Within r2SCAN+D3(BJ), Ta2BSe2 in No. 166 is found to have a N(E) within ~0.2 eV of E_F of 0.301 states/eV per atom. Within r2SCAN, Ti2PdNi3Al2 in No. 156 is found to have a cell length a of 4.040 Å, a lattice constant c of 7.787 Å, a ρ of 6.520 g cm⁻³, a mean NN distance of 2.442 Å, a shortest Pd–X distance (X in the first shell) of 2.496 Å and a largest Pd–ligand distance in the first coordination shell of 2.741 Å. Within r2SCAN, V3CuN in No. 221 is found to have a Poisson's ratio (Hill) of 0.348, a longitudinal sound velocity v_l (polycrystalline) of 7.158 km/s, a speed of sound (shear waves, polycrystal) of 3.455 km/s and a Debye temperature derived from elastic moduli of 510.4 K. Within HSE06, BaCe4Y4 in No. 139 is found to have a N(E) within ~0.2 eV of E_F of 1.577 states/eV per atom. Nb3VS10 in No. 6 was studied in r2SCAN, where its mean distance between the S site and its first-shell neighbors equals 2.354 Å. Pb3Ge3S2Se4 in No. 164 was studied in PBEsol, where its ρ equals 7.082 g cm⁻³, its mean NN distance equals 2.850 Å, its cell length a equals 4.051 Å, its lattice constant c equals 20.12 Å and its average of the 6 shortest interatomic distances from the Ge site equals 2.802 Å. Ag2MgC2O6 in No. 148 (lattice parameters set to Na2MgC2O6 values) was studied in PBEsol, where its conduction-band effective mass equals 0.58 m_0. Within r2SCAN, Cr2MoVN4 in P3m1 (P3m1 order with 4% unlike pairs) is found to have a N(E) within ~0.4 eV of E_F of 0.536 states/eV per atom and an E − E(P-6m2 order, 18% unlike pairs) of 19.34 meV per atom.